{"formula": "Ba3H5I", "sg": "Cmcm", "case": "K on Ba's site", "xc": "the study of a defect (r2SCAN, against HSE06's band edges)", "E_f(defect) at EF = (EV + EC)/2 for the most favorable chemical potentials [eV]": 1.65}
{"formula": "Mg2ZnTe3", "sg": "Cc, no. 9", "case": "H in an interstitial position (H_i)", "xc": "the study of a defect (r2SCAN+rVV10, against HSE06's band edges)", "E_f(defect) at EF = (EV + EC)/2 for the most favorable chemical potentials [eV]": 1.73}
{"formula": "GeSi14C15", "sg": "Cm, no. 8", "case": "B substituting for C (B_C)", "xc": "the study of a defect (r2SCAN+rVV10, against HSE06's band edges)", "E_f(defect) at EF = (EV + EC)/2 for the most favorable chemical potentials [eV]": 1.96}
{"formula": "CaHf2GeO7", "sg": "Cmcm, no. 63", "case": "Cl substituting for O (Cl_O)", "xc": "the study of a defect (r2SCAN, against HSE06's band edges)", "E_f(defect) at EF = (EV + EC)/2 for the most favorable chemical potentials [eV]": 2.93}